Simulation summary

- NiV2Se6 (C2/m), Hf_V center, substitution level 1/6: r2SCAN+rVV10+SOC (remark: doubtful: it includes the strain energy of another functional's geometry) ΔE_sub -1.40 eV
- SnSi5CGe5 (Pmm2), neutral Va_Si center (site 1 of 5), simulation box of 48 atoms: LDA average DOS within approximately ±0.4 eV of the Fermi level 0.216 states/eV per atom